Compound & Symmetry & Case & Functional & Remark & Result \\
\hline
LaPtAs & P63/mmc & - & r2SCAN & - & a-axis length 4.368 angstrom; lattice parameter c 8.198 angstrom \\
CoNi2Sn4 & C2/m & - & GAM & - & electronic density of states near the Fermi level (within about 0.2 eV) 0.543 states/eV per atom \\
Rh2CoSe6 & - & (100) film, about 9 Å thick (on the ordered crystal's own axes), with Te for the outermost Se & PBEsol & - & average nearest-neighbor distance ⟨d$_{NN}$⟩ 2.419 angstrom; thickness d from the bottommost to the topmost atom 8.047 angstrom; shortest interatomic distance between a substituted site and the remainder of the film 2.554 angstrom \\
(100)-oriented Sn$_{4}$CdTe$_{5}$ surface & I4/mmm, No. 139 & slab thickness = 8.8 Å & HSE06 & - & electron affinity 3.9 eV \\
AuTi$_{4}$SbN$_{2}$ & P$\bar{6}$m2, No. 187 & V$_{\mathrm{N}}$ (q = 0), 32-atom cell, μ$_{i}$ = μ$_{i}$(pure element) & r²SCAN+SOC & - & formation energy E$_{f}$ 4.0 eV \\
Al$_{4}$CuMo & P4/mmm, No. 123 & - & PBEsol & - & lowest q = 0 optical phonon frequency ν$_{opt}$ (minus sign if imaginary) 150.0 1/cm \\
ScGeSb3Te7 & P3m1 & Cl substituting for Te (site 6 of 7), 1 in 28 & HSE06 & - & theoretical largest spacing between adjacent energy levels near the Fermi level 0.395 eV; theoretical highest occupied to lowest unoccupied eigenvalue gap 0.000 eV \\
PbPdTi & F$\bar{4}$3m, No. 216 & Al$_{\mathrm{Pb}}$, substituted fraction x = 1/8 & OFR2 & doubtful & theoretical largest spacing between adjacent energy levels near the Fermi level 0.395 eV \\
CuNiS$_{4}$ & C2/c, No. 15 & two-dimensional (2D) nanosheet, 2-layer slab & rVV10 & - & E$_{vac}$ − E$_{F}$ 5.3 eV \\
In$_{3}$ScGa$_{2}$N$_{6}$ & P1, No. 1 & - & SOGGA11 & - & electron effective mass 0.16 m_0 \\
(110)-oriented ZnTi$_{2}$Ge$_{3}$ surface & Amm2, No. 38 & slab thickness = 7.7 Å & LDA & - & theoretical bandgap 0.0 eV \\
RhNi3 & - & (100) film, about 8 Å thick ({0001} on the underlying hexagonal axes), with Fe for the outermost Ni & r2SCAN & - & net spin moment 1.6 Bohr magnetons per atom \\